[DFT (PBEsol)] α-cristobalite SiO2(101) surface with 4.9 single silanol groups per nm², band of the Si-O stretch of O bonded to Hf and Si (mixed with the Hf-O stretch of O bonded to Hf and Si; one mode per cell) at the reacting site after the step O-H* + HfCl4 → O-HfCl3* + HCl, 1.6 nm² surface cell (remark: the product may have lower forms): mean length of the stretching bonds = 1.629 Å
[DFT (PBEsol)] AlN(10-10) slab with a single H adsorbed on every top-layer N and a single NH2 on every top-layer Al, band of the antisymmetric N-H stretch of weakly hydrogen-bonded NH2 bonded to Al (3 modes per cell) at the reacting site after the step N-H* + HfCl4 → N-HfCl3* + HCl, 0.9 nm² surface cell (remark: the product may have lower forms): mean length of the stretching bonds = 1.025 Å
[r2SCAN+rVV10] otherwise H-passivated (110) surface of Si, band of the antisymmetric Si-H stretch of SiH3 bonded to Si (one mode per cell) at the reacting site before the step SiH3* → SiH* + H2(g) (at two bonded surface atoms (Si-SiH3 and Si-H)), 1.3 nm² surface cell: mean length of the stretching bonds = 1.487 Å, Cartesian force constant between the bond's two atoms (along the bond) = 16.4 eV/Å²
[DFT (PBEsol)] OH-terminated α-Al2O3(0001) with 15.3 bridging OH nm⁻², band of the O-H stretch of hydrogen-bonded OH bonded to two Al (one mode per cell) at the reacting site after the step O-MoF5* + H2O → O-MoF4(OH)* + HF (earlier: MoF6 binds at O-H and loses F as HF), 1.4 nm² surface cell (remark: the product may have lower forms): mean length of the stretching bonds = 0.976 Å